We ran r2SCAN+U on MnAl2O4 spinel in Fd-3m (at 300 K) and found that its wavenumber below which vibrational modes carry 50% of the heat current is 104 cm-1 and its wavenumber below which vibrational modes carry 90% of the heat current is 317 cm-1.
When TbBS3 in Pna21 is calculated with HSE, the high-frequency dielectric constant is 5.95, the index of refraction is 2.44, the birefringence magnitude is 0.073, the normal-incidence reflectance below the band gap is 0.175 and the electronic polarizability is 14.3 Å³ per formula unit.